Crystal  Symmetry  Case  Theory  κ_L,c (300 K, BTE, HSE06) [W/(m·K)]
K3NaCa(CN2)3  R-3m  temperature: 300  HSE  1.28
GaBP2  I-42d  temperature: 300  HSE  69.12